- hexagonal Cd<sub>2</sub>MgS<sub>3</sub> (P6<sub>3</sub>mc), +1% biaxial strain in the (10-10) plane: GGA-PBE E<sub>strain</sub> 1.004 meV per atom, direction-averaged in-plane stress σ<sub>ip</sub> (positive for tension) 0.764 GPa
- BiSbTe<sub>3</sub>, ultrathin sheet, -1.5% uniaxial strain in its plane, at right angles to a shortest lattice vector: GGA-PBEsol E<sub>strain</sub> 1.350 meV per atom, 2D uniaxial stress σ (positive in tension) -0.829 N/m
- tetragonal ZrCs<sub>2</sub>F<sub>4</sub>Br<sub>2</sub> (P4/mmm), +2% uniaxial strain along [001]: GGA-PBE E<sub>strain</sub> 0.462 meV per atom, applied uniaxial stress (σ > 0 for tension) 0.274 GPa
- hexagonal MoN (P6<sub>3</sub>/mmc), +2% biaxial strain in the (0001) plane, other dimensions held: rSCAN (remark: doubtful: it includes the strain energy of another functional's geometry) E<sub>strain</sub> 4.828 meV per atom